Simulation summary

Compound, Functional, Remark, Result
single Zr adatom at a close-packed step of fcc Co(100), transition-state theory on RPBE, the same calculation in r2SCAN+rVV10 missed its lab check on barriers, terrace hopping rate per path at 25 °C 2e+06 s⁻¹; terrace hopping rate per path at 100 °C 3e+07 s⁻¹; terrace hopping rate per path at 250 °C 6.8e+08 s⁻¹; terrace hopping rate per path at 400 °C 3.8e+09 s⁻¹
V monomer at a step with a close-packed edge row on V(110), transition-state theory on RPBE with PBEsol's prefactor, "the same calculation in r2SCAN+rVV10 missed its lab check on barriers; functionals disagree on its spin; only a scale, as the barrier is under 3 kT", terrace hopping rate per path at 250 °C 1.7e+11 s⁻¹; terrace hopping rate per path at 400 °C 3.1e+11 s⁻¹
"single Ti atom adsorbed at an A-type, square-microfaceted step of Pd(111)", transition-state theory on r2SCAN+rVV10 with PBEsol's prefactor, "this method missed its lab check on barriers; the adatom is metastable, as it's lower once it enters or rearranges the surface; the slab's magnetism may be an artefact", terrace hopping rate per path at 25 °C 1.2e+11 s⁻¹
"single Co atom adsorbed at an A-type, square-microfaceted step of Au(111)", transition-state theory on PBEsol with r2SCAN+rVV10's prefactor, the same calculation in r2SCAN+rVV10 missed its lab check on barriers, terrace hopping rate per path at 25 °C 2.3e+10 s⁻¹; terrace hopping rate per path at 100 °C 5.5e+10 s⁻¹
isolated Ta adatom at the B-type step (triangular microfacet) on Mg(0001), transition-state theory on PBEsol with r2SCAN+rVV10's prefactor, "the same calculation in r2SCAN+rVV10 missed its lab check on barriers; only a scale, as the barrier is under 3 kT", terrace hopping rate per path at 400 °C 1.2e+11 s⁻¹
a single Mn adatom at a close-packed step of Al(100), transition-state theory on PBEsol with r2SCAN+rVV10's prefactor, "the same calculation in r2SCAN+rVV10 missed its lab check on barriers; the adatom is metastable, as it's lower once it enters or rearranges the surface", terrace hopping rate per path at 25 °C 0.00064 s⁻¹; terrace hopping rate per path at 100 °C 0.99 s⁻¹; terrace hopping rate per path at 250 °C 4300 s⁻¹; terrace hopping rate per path at 400 °C 440000 s⁻¹
"single In atom adsorbed at an A-type, square-microfaceted step of Hf(0001)", transition-state theory on r2SCAN+rVV10 with PBEsol's prefactor, this method missed its lab check on barriers; the slab's magnetism may be an artefact, terrace hopping rate per path at 25 °C 7.2e+08 s⁻¹; terrace hopping rate per path at 100 °C 3.6e+09 s⁻¹; terrace hopping rate per path at 250 °C 2.2e+10 s⁻¹; terrace hopping rate per path at 400 °C 6.1e+10 s⁻¹
"single Cr atom adsorbed at an A-type, square-microfaceted step of Ir(111)", transition-state theory on RPBE with r2SCAN+rVV10's prefactor, "the same calculation in r2SCAN+rVV10 missed its lab check on barriers; only a scale, as the barrier is under 3 kT", terrace hopping rate per path at 400 °C 1.4e+11 s⁻¹
isolated In adatom at the B-type step (triangular microfacet) on Pt(111), transition-state theory on r2SCAN+rVV10 with PBEsol's prefactor, "this method missed its lab check on barriers; the slab's magnetism may be an artefact; only a scale, as the barrier is under 3 kT", terrace hopping rate per path at 250 °C 1e+11 s⁻¹; terrace hopping rate per path at 400 °C 1.8e+11 s⁻¹